First-principles data

Task: estimate the r2SCAN and r2SCAN+rVV10 result for Cu2WSe4 (P-42m) (remark: signs depend on the cell's orientation).
Answer: electronic contribution to the Pockels coefficient r41 -1.51 pm/V and electronic contribution to the Pockels coefficient r63 -1.09 pm/V

Task: estimate the r²SCAN result for magnesium tin fluoride (Mg₂SnF₆) (P3̄1m) (T = 300 K).
Answer: frequency at 50% cumulative lattice thermal conductivity for 100 nm grains 87 cm-1 and frequency at 90% cumulative lattice thermal conductivity for 100 nm grains 297 cm-1